Computed values

compound; symmetry; system; method; remark; result; experiment
delta-Pd2Al3; -; Sb(Pd), substitution level 1/12; DFT (r2SCAN); -; DOS within ~0.4 eV of E_F 0.199 states/eV per atom; -
MgTi4N5; Immm; (001) face, d_slab = 22.4 Å; r2SCAN+rVV10; -; theoretical E_g 0.00 eV; -
RbLi2F3; I4/mmm; -; DFT (r2SCAN); -; mean atomic volume 12.0 A^3/atom; -
HfTeHI; R3m; neutral I(Te), 28 atoms per supercell, pure elements as reference; DFT-LDA; doubtful: it includes the strain energy of another functional's geometry; E_f 0.31 eV; -
CaAg2GaS4; I-42m; (100) surface, 10.2 Å film; hybrid DFT (HSE06); doubtful: it includes the strain energy of another functional's geometry; surface energy 0.36 J/m^2; -
Pd8Si2P; C2/m; (110) surface, 7.7 Å film; DFT (r2SCAN); -; surface energy 1.55 J/m^2; -
Hf2Zr2CN; Cmmm; (100) face, d_slab = 3.8 Å; GAM; -; work function 3.62 eV; -
Al4GaN3As2; P1; -; DFT (r2SCAN); -; formation energy from the elements -0.81 eV atom⁻¹; -
RbFeS2O8; P-3; -; HISS; not the ground state; "theoretical largest energy gap near the Fermi level 4.744 eV; theoretical E_LUMO − E_HOMO 4.744 eV; largest single-site spin moment (m_max) 4.314 Bohr magnetons"; -
ordered Mg0.125Cd0.875S0.125Se0.875; P3m1; Al(Cd) (site 6 of 7), substitution level 1/21; r2SCAN+SOC; doubtful: it includes the strain energy of another functional's geometry; substitution energy E_sub 0.49 eV; -
Cu2HgSiS3Se; Cm; (010) face, d_slab = 11.6 Å; MS0; -; CBM depth below vacuum 4.66 eV; -
TiSn2S2Se4; P-3m1; Sc substituting for Ti, 1 in 4; rMS-RPBEl; doubtful: it includes the strain energy of another functional's geometry; substitution energy E_sub -0.62 eV; -
K2TiWN4; I-4; neutral N vacancy, 40-atom cell, from the pure elements; r2SCAN+D3(BJ)-ATM; -; E_f 3.18 eV; -
Mg3PtPd2; P4/mmm; -; DFT (r2SCAN); -; "unit cell dimension a 3.018 Å; c-axis lattice parameter 10.26 Å; ρ_calc 8.543 g/cm3; average distance from each atom to its closest neighbor 2.729 Å; shortest interatomic contact 2.729 Å"; -
Pt3Ge2Si2; C2/m; (001) face, d_slab = 14.9 Å; r2SCAN+SOC; -; work function 4.72 eV; -
zircon-type LuVO4; I41/amd; Er substituting for Lu, 1 in 6; DFT (PBEsol); -; substitution energy E_sub 0.47 eV; -
Ta3WCo8; P3m1; neutral V(Ta) (next to 12 Co and 4 Ta), 36 atoms per supercell, pure elements as reference; DFT (r2SCAN); doubtful; E_f -0.34 eV; -
Fe7Ir; I4/mmm; -; PBEsol+SOC; -; "DOS within ~0.2 eV of E_F 0.834 states/eV per atom; largest single-site spin moment (m_max) 2.524 Bohr magnetons; maximum absolute site-resolved orbital moment m_orb 0.103 Bohr magnetons"; -
VSn2; P6_222; -; DFT (PBEsol); -; formation energy from the elements 0.07 eV atom⁻¹; -
CoS2O6F2; P-3; neutral V(F), periodic cell with 33 atoms; hybrid DFT (HSE06); doubtful; theoretical largest energy gap near the Fermi level 2.555 eV; -
Y8SiBi3Te4; R-3m; neutral Te vacancy (site 1 of 2), 32-atom cell; MS1; -; DOS within ~0.4 eV of E_F 0.427 states/eV per atom; -
La5Sn2Ge; Pbam; (010) face, d_slab = 19.0 Å; mBEEF; doubtful: it includes the strain energy of another functional's geometry; surface energy 0.81 J/m^2; -
VWGeSi3; P4mm; -; DFT (r2SCAN); -; "unit cell dimension a 3.198 Å; c-axis lattice parameter 7.877 Å; ρ_calc 8.075 g/cm3; average distance from each atom to its closest neighbor 2.541 Å; shortest interatomic contact 2.465 Å"; -
ZrSiO4; I41/amd; Lu substituting for Zr, 1 in 8; hybrid DFT (HSE06); -; "theoretical largest energy gap near the Fermi level 6.370 eV; theoretical E_LUMO − E_HOMO 0.000 eV"; undoped ZrSiO4 (body-centred tetragonal, I41/amd): band gap = 6.5 eV (approximate)
rhombohedral Ce2Fe12Co5; R-3m; neutral Ce-on-Co antisite defect (10-fold site), 38-atom simulation cell; DFT (PBEsol); doubtful; "average outward breathing displacement of the defect's nearest neighbours 0.103 Å; maximum host-atom displacement 0.180 Å"; -
NbMo3S7Se; Cm; neutral V(Mo) (next to 6 S), 24 atoms per supercell, pure elements as reference; rVV10; doubtful: the cell, or its vacuum, may be too small for this result; E_f 4.63 eV; -
In2PAs; P3m1; Si substituting for P (site 3 of 4), 1 in 12; DFT (r2SCAN); -; substitution energy E_sub 1.85 eV; -
Hf2SnS6; -; 2D form; DFT (PBEsol); -; IP 6.54 eV; -
Y3Sc3P2As3Sb; Cm; -; r2SCAN-L; -; DOS within ~0.4 eV of E_F 0.123 states/eV per atom; -
ordered In0.5Ga0.5P0.125Sb0.875; Pm; neutral P(Sb) (site 4 of 7), periodic cell with 32 atoms; DFT (r2SCAN); -; "average outward breathing displacement of the defect's nearest neighbours -0.214 Å; maximum host-atom displacement 0.245 Å"; -
Ti5WRu6; Immm; -; DFT (PBEsol); -; lowest zone-center optical phonon frequency (negative if imaginary) 122.7 cm^-1; -
ordered CdS0.5Te0.5; I-42d; -; DFT-LDA; -; theoretical E_g 0.45 eV; -